Simulation summary

Calculations on tetragonal Cs3K3Mg5F16 (I4mm) with r2SCAN+rVV10 yield a heat of formation of -3.54 eV atom⁻¹.

Calculations on tetragonal SmMgGe (I4/mmm) with r²SCAN yield a heat of formation of -0.76 eV atom⁻¹.

With r²SCAN, we obtain for monoclinic FeTa35N18 (Cm) a heat of formation of -1.00 eV atom⁻¹.

With r2SCAN+rVV10, we obtain for monoclinic silicon ditelluride (P21/c) a heat of formation of -0.07 eV atom⁻¹.

Calculations on Ti6Ta2Co17Al6Si (Fm-3m) with r²SCAN yield a heat of formation of -0.52 eV atom⁻¹.

With r2SCAN+rVV10, we obtain for cubic In2SiF6 (Fm-3m) a heat of formation of -2.75 eV atom⁻¹.

With r²SCAN, we obtain for triclinic Li12Al13O26 (P-1) a heat of formation of -2.92 eV atom⁻¹.

Calculations on cubic ordered LiIn0.25Ga0.75O2 (P4332) with r2SCAN+rVV10 yield a heat of formation of -2.15 eV atom⁻¹.

With r2SCAN+rVV10, we obtain for monoclinic Rb6Cr2Se7 (C2) a heat of formation of -1.04 eV atom⁻¹.

Calculations on orthorhombic Pb12Ti11TcO35F (Fmm2) with HSEsol yield a heat of formation of -2.36 eV atom⁻¹.

With r²SCAN, we obtain for monoclinic CoAlGeO5 (Cc) (treated as non-magnetic) a heat of formation of -2.09 eV atom⁻¹.

With r²SCAN, we obtain for orthorhombic AgPbRu2O7 (Imma) a heat of formation of -1.01 eV atom⁻¹.